formula	symmetry	functional	remark	ΔEf [eV atom⁻¹]
ordered CdS₀.₂₅Te₀.₇₅	Amm2	LDA	-	-0.4
ordered Hf₀.₅Ti₀.₅B₂	P6/mmm	r2SCAN	-	-1.1
ZnVNb₂	P4/mmm	optB88-vdW	doubtful: it includes the strain energy of another functional's geometry	0.0
InZnF₆	R-3	HSE06	-	-2.0
Mn2WCo3Pt3Ni3	P-1	PBEsol	-	-0.1
Zn₃SeC₃	P-6m2	r2SCAN	-	0.6
In₂Co₂Sr	I4/mmm	PBEsol	-	0.1
Fe₂CaSiP	I4mm	r2SCAN	-	-0.5